Ge DB (Si3≡Ge•) near the relaxed-Si0.75Ge0.25(001)/SiO2 interface, 0.5 Å into the Si0.75Ge0.25 from interface 2, total charge 0, reaction: Ge• + H2 → Ge-H + H / r2SCAN meta-GGA (remark: one path at one site in one model; the end was held apart, and is no minimum; a doubtful saddle; no saddle lies above both ends; only H's modes are counted; the same calculation in HSE06 missed its lab check) / zero-point energy correction to the forward activation energy, with hydrogen: -0.100 eV / zero-point energy contribution to the forward reaction barrier for deuterium: -0.071 eV / ZPE correction to the reverse activation energy (H): 0.000 eV / ZPE correction to the reverse activation energy (D): 0.000 eV / reaction ZPE change, products minus reactants, with ¹H: -0.100 eV / reaction ZPE change, products minus reactants, with D: -0.071 eV
Ta2N in P-31m, F trapped at a vacancy of N, the lowest of the inequivalent N sites, F next to 4 Ta and 2 N / r2SCAN meta-GGA / lowest of the three local vibrational mode energies of F (host atoms fixed): 56 meV / F vibrational energy ħω (middle of three modes, frozen host lattice): 64 meV / highest of the three localised-mode energies of fluorine (frozen host): 64 meV
polar orthorhombic (Pca21) HfO2 with La on 6.25% of the cation sites, Sc on 6.25% of the cation sites and compensating vacancies on 3.12% of the O sites, stress-free, one quasi-random Hf28La2Sc2O62 cell, uniform polarization reversal through the tetragonal structure / HSE06 on r2SCAN+rVV10 geometries (remark: not checked against measurements; the tetragonal structure is no minimum here, so the path may pass by others) / energy barrier for polarization reversal: 65.1 meV per formula unit
hydroxylated monoclinic ZrO2(-111), with 4.5 bridging OH per nm², tetrakis(tert-butoxo)hafnium adsorbed, 1.33 nm² cell / rev-vdW-DF2//r2SCAN+rVV10 (remark: not checked against measurements; includes a rearrangement of the surface) / adsorption energy for molecular (undissociated) adsorption, negative if favourable: -1.98 eV
reaction H2* → 2 H* on Mo(110) precovered with 1.1 PhEt per nm², 1.75 nm² cell, PhEt: ethylbenzene / r2SCAN+rVV10//rev-vdW-DF2 (remark: the same calculation in rev-vdW-DF2 missed its lab check on clean surfaces' barriers; the clean surface's cell may differ in width) / TS energy shift, covered minus clean surface, gas-referenced: 0.01 eV
the reaction Co(CH3NC(CH3)NCH2)* → Co* + CH3NC(CH3)NCH2* on Al/Co-terminated CoAl(110) / r2SCAN+rVV10//rev-vdW-DF2 (remark: the same calculation in rev-vdW-DF2 missed its lab check; the energy of spin polarization is rev-vdW-DF2's; the program warned about an electronic state; may be too high, as its change with spin is borrowed; the slab's lower magnetic state isn't used) / forward activation barrier from the adsorbed reactant: 1.02 eV
3C-SiC (F-43m) with Te on 0.926% of the Si sites (4.5×10²⁰ cm⁻³), periodic array of neutral dopants, at the undoped r2SCAN lattice, no spin-orbit coupling / r2SCAN meta-GGA (remark: the same calculation in HSE06 missed its lab check) / optical mass m_opt of the unperturbed host bands filled to the same electron concentration: 0.350 m_e / unscreened Drude plasma frequency of the pure host with equivalent rigid-band electron doping: 1.88 eV
missing O atom near the interface of amorphous Al2O3 with amorphous InGa3Zn2O8, within non-crystalline InGa3Zn2O8, 2.6 Å from interface no. 1 / HISS (remark: one site in one model; a metastable level in HSE06; the glass itself may hold the carrier; includes a wider rearrangement of the stack; a lower structure may be missing; the same calculation in HSE06 missed its lab check) / E(+2/+1) − EV, with EV of amorphous InGa3Zn2O8: 3.79 eV
aluminum vacancy on the Al/Lu-terminated (100) surface of Cu3Au-type Al3Lu, non-reconstructed surface, lowest-γ termination / RPBE (remark: not checked against measurements) / E_f,eff (300 °C, stoichiometric bulk reference): 1.09 eV
hydroxylated α-cristobalite SiO2(101) with 4.9 single silanols per nm², reaction O-Sn(NMe2)3* + H2O → O-Sn(NMe2)2(OH)* + HNMe2 (co-reactant's ligand exchange; following O-H* + Sn(NMe2)4 → O-Sn(NMe2)3* + HNMe2; the grafted Sn is bonded to one O of the surface), 1.63 nm² slab cell / transition-state theory on ωB97M-V//r2SCAN+rVV10 with a CCSD(T) cluster correction (remark: r2SCAN+rVV10 missed its lab check on barriers; a barrierless path may exist; a lower path may exist; the products lie above the transition state) / base-10 logarithm of the rate constant (s⁻¹) at 400 °C, with the adsorbed state as the initial state: 9.2
amorphous Al2O3 with 7.2 OH per nm², trichloro(cyclopentadienyl)hafnium adsorbed, 1.11 nm² cell / optB88-vdW//r2SCAN+rVV10 (remark: not checked against measurements; includes a surface proton's move; one patch of a glass that a learned potential made; the slab has a lower form) / adsorption energy for molecular (undissociated) adsorption, negative if favourable: -1.84 eV
monoclinic ordered Sc0.125Al0.875N in Cm, Ge_{Sc}, chemically ordered alloy, growth conditions giving the lowest formation energy, Δμ(Ge) = 0 eV, Δμ(Sc) = -3.33 eV with respect to elemental Ge and Sc / r2SCAN with HSE06 band edges (remark: the host itself is unstable; the chemical potentials are unsure; not checked against measurements) / defect formation energy of the +1 charge state for EF at the valence band edge: -3.65 eV / defect formation energy of the -1 charge state for EF at the valence band edge: 6.28 eV / formation energy ΔEf with the Fermi level at the center of the bandgap: -0.98 eV
a free-standing (111) film of 5 cation layers cut from polar orthorhombic (Pca21) Hf0.5Zr0.5O2, polar axis c, Hf and Zr in alternate planes, with 1 NH3 taken up on each face per 45 Å² cell / r2SCAN+rVV10 (remark: not checked against measurements) / relative change in interlayer spacing from the bulk value for cation layers 1 and 2 (layer 1 at the positive face of the polarisation): -1.3 % / relative change in interlayer spacing from the bulk value for cation layers 2 and 3 (layer 1 at the positive face of the polarisation): 0.7 % / relative change in interlayer spacing from the bulk value for cation layers 3 and 4 (layer 1 at the positive face of the polarisation): 0.6 % / relative change in interlayer spacing from the bulk value for cation layers 4 and 5 (layer 1 at the positive face of the polarisation): 0.3 %
polar orthorhombic (Pca21) HfO2 with Nd on 6.25% of the cation sites and compensating vacancies on 1.56% of the O sites, (111) film at -2% biaxial strain, one quasi-random Hf30Nd2O63 cell, single domain, axis 1 the long one and 3 along the polarization as counted from fluorite / r2SCAN+rVV10 (remark: not checked against measurements) / effective d33 of a film clamped by its substrate, along the film normal: -4.35 pm/V
NbI4/NbSi2(10-12) (Si-terminated) / rev-vdW-DF2 (remark: the surface itself rearranges) / shortest Nb–Si bond length between adsorbate and surface: 2.54 Å / minimum Nb-Nb bond length between adsorbate and surface: 2.97 Å / shortest I–Si bond length between adsorbate and surface: 2.61 Å / shortest I–Nb bond length between adsorbate and surface: 2.93 Å / longest intra-adsorbate Nb-I bond length: 3.16 Å
gaseous SnF4(NCMe)⁺, doublet, rearranged, cation of: (acetonitrile)tetrafluorotin / ωB97X-D3(BJ) / net Hirshfeld charge on the Sn atom: 1.09 e / min. signed Hirshfeld charge on one F atom: -0.20 e / highest q_Hirshfeld among the F atoms: 0.05 e / net Hirshfeld spin population at the Sn site: 0.04 / lowest integrated spin density on a single F atom (Hirshfeld partitioning): 0.00 / maximum Hirshfeld net spin (α − β) at any one fluorine centre: 0.04
an extra W atom in amorphous Ti42C17N41, relaxed from the largest voids, mean over sites / PBEsol on r2SCAN geometries (remark: not checked against measurements; a learned potential made the glass; the glass settled further at some sites) / solution energy relative to bulk W: 0.44 eV
3C-GaP, P_{i}, most stable geometry for each charge state / r2SCAN meta-GGA (remark: not checked against measurements) / minimum principal component of the elastic dipole tensor, charge state -1, Fermi level at the valence band maximum (positive for expansion): 8.1 eV / middle eigenvalue of the elastic dipole tensor, charge state -1, EF at the valence band maximum (positive for lattice expansion): 11.2 eV / elastic dipole tensor, max. principal value (q = -1, EF at VBM, > 0 for expansion): 18.2 eV
wurtzite AlN co-doped with Zn (16.7% of cation sites) and Si (16.7% of cation sites), (0001) film, -3% epitaxial strain, one Al32Zn8Si8N48 SQS supercell / r2SCAN meta-GGA (remark: not checked against measurements) / longitudinal wave velocity along the c axis at constant electric displacement: 10.89 km/s
In-Ga-O in the amorphous phase (In:Ga at. ratio 3:1), O atom (bonded to 4 In at 2.07 to 2.21 Å), defect-free, melt-quenched sample 1 / HSE06 on r2SCAN geometries (remark: such values missed their lab check; a learned potential made the glass) / oxygen-17 quadrupolar coupling C_Q: 2.08 MHz
cubic Ir in Fm-3m, 1/6[11-2](111) slip / r2SCAN meta-GGA / magnitude of the slip displacement vector: 1.570 Å
ZnTe in F-43m, Cu on Zn's site / HSE06 hybrid DFT / nearest-neighbour Cu–Te distance, charge state 0: 2.57 Å / Δr(Cu) from the lattice site, q = 0: 0.01 Å / nearest-neighbour Cu–Te distance, charge state -1: 2.56 Å / Δr(Cu) from the lattice site, q = -1: 0.01 Å
clean Ru(0001) vs. a-Si3N4 bearing 4.3 NH2/nm² and 4.3 NH/nm², initial uptake of bis(ethylcyclopentadienyl)ruthenium after the inhibitor 3-hexyne (100 Pa; a full layer wherever it stays), precursor pressure at the surface 10 Pa / transition-state theory on r2SCAN+rVV10 (no better than guessing on published processes) (remark: this method missed its lab check on sticking probabilities; first steps on ideal surfaces, not a film's selectivity; one patch of a glass that a learned potential made; the slab has a lower form; this approach missed its lab check on selectivity; uptake on Ru(0001) is rough; uptake on Si3N4 is rough) / log10(R_Ru(0001)/R_Si3N4) for uptake at 150 °C: 7.5 / log10(R_Ru(0001)/R_Si3N4) for uptake at 250 °C: 6.0 / log10(R_Ru(0001)/R_Si3N4) for uptake at 350 °C: 5.1
gaseous POCl3, name: phosphoryl chloride / ωB97X-D3(BJ) / interatomic distance d(P-O): 1.450 Å / center-to-ligand P-Cl separation: 1.993 Å / θ(Cl–P–Cl): 103 deg / bond angle ∠(Cl–P–O): 115 deg
SeEt2 adsorbed on bare Cu(111), non-dissociative adsorption, θ = 1.14 nm⁻² / r2SCAN+rVV10 / shortest bond from adsorbate Se to surface Cu: 2.44 Å / largest-magnitude change in Se-C bond length on adsorption (signed): 0.022 Å
(0001) surface of β-Si3N4 bearing 6.0 NH2 and 6.0 NH per square nanometer, band of the antisymmetric N-H stretch of weakly hydrogen-bonded NH2 bonded to Si (4 modes per cell) at the reacting site after the step N-H* + MoF6 → N-MoF5* + HF, lateral cell size 1.5 nm² / rev-vdW-DF2 (remark: the product may have lower forms) / avg. bond length (stretching bonds): 1.019 Å
the aqueous equilibrium [Co(H2O)6]²⁺ + C6H4N3⁻ ⇌ [Co(C6H4N3)(H2O)5]⁺ + H2O, ligand, in any protonation state: benzotriazole / PBE0-D3(BJ)/SMD//B3LYP-D4 with no outer waters (remark: the same calculation in ωB97M-V/SMD missed its lab check; the method's mean absolute error on like measurements is 8.8 log units) / log K for binding at 25 °C: 8.4
SF6 adsorbed on hydroxylated rutile SnO2(110), with 4.7 terminal OH and 4.7 bridging OH per nm², coverage 0.78 per nm², intact / r2SCAN+rVV10 / energy cost of deforming the surface to its adsorbed geometry: 0.00 eV / adsorbate contribution to the deformation energy: 0.00 eV / interaction energy between the deformed adsorbate and the deformed surface: -0.31 eV / nonlocal dispersion component of E_ads: -0.23 eV
Hf2Si2O5N2 in the amorphous state, reaction Hf-O + HF → Hf-F + H-O of one molecule with one Hf-O bond, lowest located in a site search for this bond type / rev-vdW-DF2 on r2SCAN+rVV10 geometries (remark: the same calculation in r2SCAN+rVV10 missed its lab check on reaction energies; a learned potential made the glass; the search is unsure in glasses with a metal; the attacked bond doesn't fully break) / reaction energy ΔE referenced to the isolated molecule and the bare glass, negative if favorable: -2.45 eV
the gas-phase ion-pair formation e⁻ + BOBr → BO⁻ + Br⁺ + e⁻ / PBE0-D3(BJ)//ωB97X-D3(BJ) (remark: not checked against measurements) / thermochemical threshold at 0 K: 13.75 eV
Ba3Zr2O7 in the Ruddlesden-Popper structure, (001) film at -2% biaxial strain, space group Ccce / r2SCAN+rVV10 (remark: not checked against measurements) / ⟨Ba–X⟩ bond length: 2.868 Å / shortest nearest-neighbour bond length at Ba sites: 2.666 Å / CN_eff(Ba): 9.5 / maximum Ba displacement from the ideal position: 0.08 Å / ⟨Zr–X⟩ bond length: 2.081 Å / shortest nearest-neighbour bond length at Zr sites: 2.062 Å
vapor-phase conversion of AlF3 and BCl3 into AlClF2 and BCl2F by exchange of ligands / PBE0-D3(BJ)//ωB97X-D3(BJ) (remark: not checked against measurements) / ΔHr(T = 298 K): -37.2 kJ mol⁻¹